Simulation summary

A slab model of the (111) surface of Nb (thickness of about 10 Å, with substitution of the outermost Nb by Au) was studied in DFT-PBEsol, where its work function φ equals 4.7 eV.
Within r2SCAN+rVV10, the (110) Heusler MnCo2Sb surface (film thickness 4.2 Å) (remark: doubtful) is found to have a work function φ of 4.3 eV.